Pt(MeCp)Me3 adsorbed on a free monolayer of WS2, coverage 0.72 per nm², intact; r2SCAN+rVV10; net atoms-in-molecules (Bader) charge on the adsorbate 0.00 e; adsorbate-induced shift of the vacuum level -0.14 eV
COOH adsorbed on Rh(211) precovered with 9.4 CO per nm², 1.07 nm² cell; rev-vdW-DF2 (remark: the layer rearranges into a higher form than its reference, and a lower one may exist); net QTAIM charge on the adsorbate -0.12 e; ΔΦ (after minus before adsorption) -0.09 eV; ω_max of the adsorbate (harmonic) 3223 cm⁻¹
O3/TaC(100) adsorption system with a bare substrate, coverage 0.78 per nm², intact; r2SCAN+rVV10 (remark: at best metastable, as a reacted form is lower in r2SCAN+rVV10); net atoms-in-molecules (Bader) charge on the adsorbate -1.24 e; change in surface work function due to the adsorbate 0.69 eV
CH3 adsorbed on Al-terminated γ-TiAl(110) precovered with 17.5 Al per nm², 1.37 nm² cell; rev-vdW-DF2; net QTAIM charge on the adsorbate -0.70 e; ΔΦ (after minus before adsorption) 0.00 eV; ω_max of the adsorbate (harmonic) 3011 cm⁻¹
CH3CH(CH3)NCH on the Ni/Si-terminated NiSi(010) surface (b < a < c setting); rev-vdW-DF2; net QTAIM charge on the adsorbate -0.99 e; adsorption-induced work function change at a coverage of one adsorbate per 1.16 nm² -0.89 eV; ω_max of the adsorbate (harmonic) 3022 cm⁻¹
SiH3SiH2SiH2 adsorbed on Ru/Si-terminated CsCl-type RuSi(110) precovered with 14.4 Si per nm², 0.97 nm² cell; rev-vdW-DF2 (remark: the surface itself rearranges); net QTAIM charge on the adsorbate -0.04 e; ΔΦ (after minus before adsorption) 0.15 eV; ω_max of the adsorbate (harmonic) 2147 cm⁻¹
CH3CHI adsorbed on Mo(110) precovered with 10.7 F per nm², 1.12 nm² cell; rev-vdW-DF2 (remark: the layer rearranges into a higher form than its reference, and a lower one may exist; an adsorbed state may be short-lived; the layer has a lower arrangement that the search missed); net QTAIM charge on the adsorbate -0.23 e; ΔΦ (after minus before adsorption) -0.64 eV; ω_max of the adsorbate (harmonic) 3044 cm⁻¹
O2 on bare tetragonal rutile GeO2(110), coverage 0.93 per nm², intact; r2SCAN+rVV10; net atoms-in-molecules (Bader) charge on the adsorbate 0.01 e; adsorbate-induced shift of the vacuum level -0.23 eV; adsorbate spin magnetic moment from Hirshfeld partitioning (absolute value) 1.95 μB
HCl/NbSi2(10-12) (Si termination, SiCl precoverage 3.9 nm⁻²), 1.53 nm² cell; rev-vdW-DF2; net QTAIM charge on the adsorbate -0.02 e; ΔΦ (after minus before adsorption) -0.01 eV; ω_max of the adsorbate (harmonic) 2704 cm⁻¹
additional B adatom on Ru(0001) already carrying 23.6 B atoms/nm², 1.02 nm² cell; rev-vdW-DF2 (remark: the surface itself rearranges; the layer has a lower arrangement that the search missed; the search may have missed a lower arrangement of the layer); net QTAIM charge on the adsorbate -0.05 e; ΔΦ (after minus before adsorption) -0.14 eV; ω_max of the adsorbate (harmonic) 865 cm⁻¹
O-precovered Ir(211) (7.7 O per nm²) with adsorbed Ir(CH2CHCH2)(CO)3, 1.82 nm² cell; rev-vdW-DF2 (remark: an adsorbed state may be short-lived; it may split as it lands); net QTAIM charge on the adsorbate 0.07 e; ΔΦ (after minus before adsorption) -0.56 eV; ω_max of the adsorbate (harmonic) 3125 cm⁻¹
MoO2 adsorbed on Si-terminated Mo3Si(110) precovered with 14.8 Si per nm², 1.35 nm² cell; rev-vdW-DF2 (remark: the surface itself rearranges; a ligand has nearly left the adsorbed molecule; the layer has a lower arrangement that the search missed); net QTAIM charge on the adsorbate -1.18 e; ΔΦ (after minus before adsorption) 0.18 eV; ω_max of the adsorbate (harmonic) 906 cm⁻¹